Computed values

| Crystal | Symmetry | System | Theory | Remark | Magnetic moment [μB/atom] |
|---|---|---|---|---|---|
| BiCuFe | P4/nmm, tetragonal | under uniaxial strain of +1.6% in the [001] direction, other dimensions fixed | DFT (LDA) | - | 0.77 |
| FeMn<sub>3</sub>Nb<sub>4</sub> | Pmmm, orthorhombic | biaxially strained by -1.6% in the (010) plane | DFT-r2SCAN | - | 0.15 |
| La2NiGaO6 | C2/m | spins alternating (010) planes | GAM | - | 0.00 |
| VSeS | Pm | - | vdW-DF | - | 0.25 |
| AmO<sub>2</sub> | I4<sub>1</sub>/amd, tetragonal | - | DFT-r2SCAN | - | 1.67 |
| VSeTe | P3m1 | - | TASK | - | 0.46 |
| FeCoPt5 | R3m | +1% uniaxial strain along [0001] | DFT-r2SCAN | - | 0.96 |
| Fe<sub>2</sub>MnRh<sub>6</sub>Ti<sub>3</sub> | C2/m, monoclinic | - | DFT-PBEsol | not the ground state | 0.65 |
| Co<sub>3</sub>W | R-3m, rhombohedral | - | DFT-PBEsol | - | 0.15 |
| MnPt2Ni3 | Pmmm | at 4 GPa | DFT (LDA) | - | 0.68 |
| Br<sub>5</sub>ClCrCs<sub>2</sub> | I4mm, tetragonal | alternating spin-up and spin-down (110) planes | r²SCAN+SOC | - | 0.00 |
| Co<sub>3</sub>NbTi<sub>2</sub> | Amm2, orthorhombic | at p = 10 GPa | optPBE-vdW | - | 0.34 |
| AlB2-type CrB2 | P6/mmm | - | LDA (VWN) | - | 0.12 |
| CFe<sub>6</sub>N<sub>2</sub> | P-31m, trigonal | at p = 5 GPa | DFT-PBEsol | - | 0.90 |
| Al<sub>3</sub>Co<sub>6</sub>MoTi<sub>2</sub> | P4/mmm, tetragonal | - | mBEEF | doubtful | 0.41 |
| GeMn<sub>4</sub>Te<sub>5</sub> | R-3m, rhombohedral | - | DFT-r2SCAN | not the ground state | 2.00 |